{"formula": "m-hafnia", "case": "Ti–Sn complex (Ti(Hf)–Sn(Hf)), charge +1, spin 1/2, about C1 symmetry, nucleus: O with 1 Sn at 2.03 Å and 2 Hf at 2.07 to 2.18 Å, 2.8 Å from the atom with the most spin", "xc": "HSE06", "smallest-magnitude principal value of the ¹⁷O hyperfine tensor [MHz]": 0.88, "intermediate-magnitude principal value of the ¹⁷O hyperfine tensor [MHz]": 1.19, "oxygen-17 hyperfine interaction tensor eigenvalue farthest from zero [MHz]": -13.1, "core-polarisation term of the isotropic ¹⁷O HFCC [MHz]": 3.70}
{"formula": "alpha-Al2O3", "sg": "R-3c", "case": "interstitial W, charge +2, spin 1, about S6 symmetry, nucleus: O with 4 Al at 1.89 to 2.17 Å and 1 W at 2.08 Å, 2.08 Å from the atom with the most spin, mean of 6 alike", "xc": "HSE06", "smallest-magnitude principal value of the ¹⁷O hyperfine tensor [MHz]": 0.04, "intermediate-magnitude principal value of the ¹⁷O hyperfine tensor [MHz]": -4.68, "oxygen-17 hyperfine interaction tensor eigenvalue farthest from zero [MHz]": 5.73, "core-polarisation term of the isotropic ¹⁷O HFCC [MHz]": 2.46}